First-principles data

Calculations on Ba2TaSnO6 (space group Fm-3m) with MACE-MPA-0 (machine-learned potential) (remark: doubtful: the cell and its end members may not have kept one structure) yield an energy relative to the composition-weighted average of BaSnO3 and BaTaO3 in their Pm-3m forms of -31.63 meV atom⁻¹.